{"formula": "Au4Ag5In3", "sg": "P3m1", "xc": "vdW-DF-cx", "volume [Å³ per atom]": 18}
{"formula": "Ge2SiN4", "sg": "Fd-3m", "xc": "DFT-PBEsol", "shear modulus (Hill average) [GPa]": 196.1, "Young's modulus (Hill average) [GPa]": 470.3, "elastic constant C11 [GPa]": 440.7, "elastic constant C12 [GPa]": 170.8, "elastic constant C44 [GPa]": 251.8}
{"formula": "KY2AgO4", "sg": "C2/m", "case": "-1.6% biaxial strain in the (010) plane", "xc": "DFT-PBE", "computed smallest direct gap [eV]": 2.646}
{"formula": "PbSi7C8", "sg": "P3m1", "case": "at 20 GPa", "xc": "PET-OMat-S (machine-learned potential)", "remark": "without LO-TO splitting", "top optical phonon [cm⁻¹]": 982}